## CoCuAl (F-43m), (110) surface, 9.7 Å film
LDA results
remark: doubtful
work function Φ: 4.84 eV

## VTaC₂ (R3̄m), (101̄0) slab, 3.5 Å thick film
PBEsol results
average DOS within approximately ±0.2 eV of the Fermi level: 0.593 states/eV per atom

## LiGaAsI (R3m)
PBE results
arithmetic mean of the Voigt and Reuss shear moduli: 15.94 GPa
modulus of elasticity (Hill average): 40.99 GPa
c11: 71.92 GPa
c12: 22.27 GPa
c13: 12.99 GPa

## Ta2NbC3 (P-3m1), neutral C vacancy (next to 3 Nb and 3 Ta), 24-atom cell, from the pure elements
PBE results
remark: doubtful: it includes the strain energy of another functional's geometry
E_f: 0.58 eV

## HfTi₃Si₈ (Amm2), neutral Ti vacancy (site 2 of 2), 36-atom supercell
r²SCAN results
average DOS within approximately ±0.4 eV of the Fermi level: 0.248 states/eV per atom

## NbW₂MoSe₈ (Pmm2)
PBE results
average DOS within approximately ±0.4 eV of the Fermi level: 0.265 states/eV per atom

## InGaS₂ (P6̄m2), Mg-on-In substitution, substituted fraction x = 1/8
PBE+D3(BJ) results
remark: doubtful: the moment doesn't fit the electron count, so bands are partly filled on this k-mesh
calculated largest energy gap near the Fermi level: 0.743 eV
calculated energy gap between occupied and unoccupied states: 0.000 eV

## Sb₂STe₂ (C2/m)
PBE results
V/N: 32.4 Å^3/atom

## Pt4GeSi3 (Pm), In substituting for Si (site 3 of 3), 16.7% In
r²SCAN results
average DOS within approximately ±0.4 eV of the Fermi level: 0.231 states/eV per atom

## B1 CaO, (110) slab, 3.4 Å thick film
PBE results
electron affinity χ: 1.51 eV
expt.: CaO (Fm-3m): electron affinity 0.8 eV (approximate)

## MnI2 (P-3m1), sheet, 3 layers
LDA results
remark: not the ground state
electron affinity χ: 4.76 eV

## MnP-type PdSi (Pnma), (100) surface, 13.9 Å film
PBE results
remark: doubtful: it includes the strain energy of another functional's geometry
E_surf: 1.49 J/m^2